Computed values

At the DFT (r2SCAN) level, an interstitial Ni atom in hydrogenated amorphous carbon (a-C:H) containing 36 at.% H (defect charge 0, energetically preferred site of each cell, arithmetic mean over cells) (remark: this method missed its lab check; the glass is a bond-switching model) shows a distance between Ni and the closest atom of 1.90 Å. According to DFT (r2SCAN), Ni_Si at the C core of the 90° Shockley partial dislocation in SiC (carborundum) (F4̄3m) (Burgers vector 1/6⟨112⟩, line along ⟨110⟩, glide plane (111), core structure: glide set, with the double-period reconstruction, one defect per 12.3 Å of line) has a distance between Ni and its closest neighboring atom at the core, charge 0 of 1.88 Å, a Löwdin Q(Ni), core site, charge state 0 of 1.00 e, a Hirshfeld magnetic moment of Ni at the dislocation core in charge state 0 of 0.93 μ_B, a core-centre distance of the minimum-energy site, charge 0 of 0.7 Å and an excess Voronoi volume of its most stable site in the clean dislocation core, for charge state 0 of 5.1 %. At the DFT (r2SCAN) level, interstitial Ni in amorphous Zr₂Al₂O₇ (defect charge -1, energetically preferred site of each cell, arithmetic mean over cells) (remark: this method missed its lab check; a learned potential made the glass; charge or spin leaves the guest in some cells) shows a distance between Ni and the closest atom of 1.98 Å. At the DFT (r2SCAN) level, nickel interstitial at the Ga-core Lomer edge dislocation in GaAs (gallium monoarsenide) (F4̄3m) (Burgers vector 1/2⟨110⟩, line along ⟨110⟩, glide plane (001), core structure: 5/7 ring, one defect per 16.0 Å of line) (remark: the crystal between the cell's cores is strongly sheared) shows a distance between Ni and its closest neighboring atom at the core, charge +1 of 2.31 Å, a Löwdin Q(Ni), core site, charge state +1 of 0.64 e, a Hirshfeld magnetic moment of Ni at the dislocation core in charge state +1 of 0.49 μ_B, a core-centre distance of the minimum-energy site, charge +1 of 2.4 Å and an excess Voronoi volume of its most stable site in the clean dislocation core, for charge state +1 of 2.2 %. At the DFT (r2SCAN) level, one Ni interstitial in porous carbon-doped oxide (SiCOH) with a methyl-to-Si ratio of 2/3 (defect charge +1, energetically preferred site of each cell, arithmetic mean over cells) (remark: this method missed its lab check; the glass is a bond-switching model) shows a distance between Ni and the closest atom of 2.03 Å. According to DFT (r2SCAN), Ni_Ga at an a-type edge threading dislocation in GaN (gallium mononitride) (P6₃mc) (Burgers vector 1/3⟨11-20⟩, line along [0001], glide plane (1-100), core structure: 8 ring, one defect per 10.4 Å of line) has a shortest interatomic distance from Ni in the bulk crystal (charge state 0) of 1.94 Å, a Löwdin partial charge of Ni in the bulk for the 0 charge state of 1.37 e, a Hirshfeld magnetic moment of Ni in the bulk in charge state 0 of 1.85 μ_B and a V_rel in bulk (charge state 0) of -0.6 Å^3. At the DFT (r2SCAN) level, interstitial Ni in amorphous Zn₂SiO₄ (defect charge -1, energetically preferred site of each cell, arithmetic mean over cells) (remark: this method missed its lab check; a learned potential made the glass) shows a distance between Ni and the closest atom of 1.93 Å.